Simulation summary

* SrN2 (space group I4/mmm), (110) surface, 13.6 Å film: PBEsol computed band gap 0.0 eV
* Ge2NiPt (space group Pmn2_1, orthorhombic): LDA density of states within about 0.4 eV of the Fermi level 0.310 states/eV per atom